| Formula | Case | Functional | Remark | Result |
|---|---|---|---|---|
| gaseous AlCl2(hfac) | name: dichloro(hexafluoroacetylacetonato)aluminium | B2GP-PLYP-D3(BJ)//ωB97X-D3(BJ) | not checked against measurements | vertical ionization energy 11.05 eV; adiabatic ionization energy 10.52 eV; vertical electron affinity 2.23 eV; adiabatic electron affinity 2.83 eV; anion vertical detachment energy 3.30 eV |
| gaseous Sn(SiCl3)Cl3 | name: trichloro(trichlorosilyl)tin | B2GP-PLYP-D3(BJ)//ωB97X-D3(BJ) | not checked against measurements | vertical ionization energy 10.54 eV; adiabatic ionization energy 9.87 eV; vertical electron affinity 0.91 eV; adiabatic electron affinity 2.30 eV; anion vertical detachment energy 3.57 eV |
| gaseous BCl(NH2)2 | name: diaminochloroborane | r²SCAN-D4//ωB97X-D3(BJ) | this method's mean absolute error is over its lab check's limit | vertical ionization energy 9.44 eV |
| gaseous PH(SiH3) | name: hydrido(silyl)phosphorus | B2GP-PLYP-D3(BJ)//ωB97X-D3(BJ) | not checked against measurements | vertical ionization energy 9.39 eV; adiabatic ionization energy (the cation is rearranged) 7.66 eV; vertical electron affinity 1.58 eV; adiabatic electron affinity 1.74 eV; anion vertical detachment energy 1.89 eV |
| gaseous ZnMe2 | name: dimethylzinc | PBE0-D3(BJ)//ωB97X-D3(BJ) | - | vertical ionization energy 9.26 eV |
| gaseous CFBrI2 | name: bromofluorodiiodomethane | PBE0-D3(BJ)//ωB97X-D3(BJ) | - | vertical ionization energy 9.19 eV |
| gaseous InBr3(thf) | name: tribromo(tetrahydrofuran)indium | ωB97M-V//ωB97X-D3(BJ) | not checked against measurements | vertical ionization energy 10.11 eV; adiabatic ionization energy 9.26 eV; vertical electron affinity 0.28 eV; adiabatic electron affinity 1.58 eV; anion vertical detachment energy 2.60 eV |
| gaseous MnMe(CO)3 | name: tricarbonyl(methyl)manganese | ωB97M-V//ωB97X-D3(BJ) | not checked against measurements; a ground state's spin is unsure | vertical ionization energy 8.29 eV |
| gaseous GeCl(OH)2 | name: chlorodihydroxogermanium | ωB97M-V//ωB97X-D3(BJ) | not checked against measurements | vertical ionization energy 9.24 eV; adiabatic ionization energy 7.98 eV; vertical electron affinity 2.05 eV; adiabatic electron affinity 3.13 eV; anion vertical detachment energy 3.99 eV |
| gaseous TiCl3(OH) | name: trichloro(hydroxo)titanium | r²SCAN-D4//ωB97X-D3(BJ) | not checked against measurements | vertical ionization energy 10.96 eV; adiabatic ionization energy 10.76 eV; vertical electron affinity 1.31 eV; adiabatic electron affinity 1.95 eV; anion vertical detachment energy 2.40 eV |
| gaseous InCl(NMe2)2 | name: chlorobis(dimethylamido)indium | PBE0-D3(BJ)//ωB97X-D3(BJ) | not checked against measurements | vertical ionization energy 7.51 eV; adiabatic ionization energy 7.39 eV; adiabatic electron affinity 1.29 eV; anion vertical detachment energy 2.24 eV |
| gaseous CoCp(C2H4)2 | name: (cyclopentadienyl)bis(ethylene)cobalt | ωB97M-V//ωB97X-D3(BJ) | not checked against measurements | vertical ionization energy 6.82 eV |
| gaseous Ni(CO)3(NMe3) | name: tricarbonyl(trimethylamine)nickel | B2GP-PLYP-D3(BJ)//ωB97X-D3(BJ) | not checked against measurements; the double hybrid and the other functionals disagree | vertical ionization energy 9.36 eV; adiabatic ionization energy 8.94 eV |
| gaseous Si(nBu)F3 | name: butyltrifluorosilane | PBE0-D3(BJ)//ωB97X-D3(BJ) | not checked against measurements | vertical ionization energy 11.06 eV; adiabatic ionization energy 10.08 eV |
| gaseous Ir(NH2)3 | name: triamidoiridium | CCSD(T)//ωB97X-D3(BJ) | not checked against measurements | vertical ionization energy 7.72 eV; adiabatic ionization energy 7.75 eV; adiabatic electron affinity 0.05 eV; anion vertical detachment energy 1.20 eV |
| gaseous InF3(py) | name: trifluoro(pyridine)indium | ωB97M-V//ωB97X-D3(BJ) | not checked against measurements | vertical ionization energy 11.01 eV; adiabatic ionization energy (the cation is in loosely held pieces) 10.41 eV; vertical electron affinity 0.72 eV; adiabatic electron affinity 1.30 eV; anion vertical detachment energy 1.69 eV |
| gaseous PtH | name: platinum monohydride | CCSD(T)//ωB97X-D3(BJ) | not checked against measurements | vertical ionization energy 9.31 eV |
| gaseous NbCl5(PH3) | name: pentachloro(phosphine)niobium | ωB97M-V//ωB97X-D3(BJ) | not checked against measurements | vertical ionization energy 10.43 eV; vertical electron affinity 2.82 eV; adiabatic electron affinity 3.23 eV; anion vertical detachment energy 3.50 eV |
| gaseous TiMeF3 | name: trifluoro(methyl)titanium | B2GP-PLYP-D3(BJ)//ωB97X-D3(BJ) | not checked against measurements | vertical ionization energy 11.15 eV; adiabatic ionization energy 10.22 eV; vertical electron affinity 0.44 eV; adiabatic electron affinity 1.25 eV; anion vertical detachment energy 1.96 eV |
| gaseous SiF3(OiPr) | name: trifluoro(isopropoxy)silane | ωB97M-V//ωB97X-D3(BJ) | not checked against measurements | vertical ionization energy 11.43 eV; adiabatic ionization energy 10.40 eV |
| gaseous SiMe3(NHMe) | name: trimethyl(methylamino)silane | CCSD(T)//ωB97X-D3(BJ) | not checked against measurements | vertical ionization energy 8.66 eV; adiabatic ionization energy 8.13 eV |
| gaseous RhCp(C2H4)2 | name: (cyclopentadienyl)bis(ethylene)rhodium | PBE0-D3(BJ)//ωB97X-D3(BJ) | not checked against measurements | vertical ionization energy 7.30 eV; adiabatic ionization energy 6.83 eV |
| gaseous WF3(OH) | name: trifluoro(hydroxo)tungsten | ωB97M-V//ωB97X-D3(BJ) | not checked against measurements | vertical ionization energy 9.25 eV; adiabatic ionization energy 8.36 eV; vertical electron affinity 0.81 eV; adiabatic electron affinity 1.55 eV |
| gaseous Ru(CO)3(PH3) | name: tricarbonyl(phosphine)ruthenium | ωB97M-V//ωB97X-D3(BJ) | not checked against measurements | vertical ionization energy 7.63 eV; adiabatic ionization energy 6.65 eV; vertical electron affinity 0.80 eV; adiabatic electron affinity 1.33 eV; anion vertical detachment energy 2.27 eV |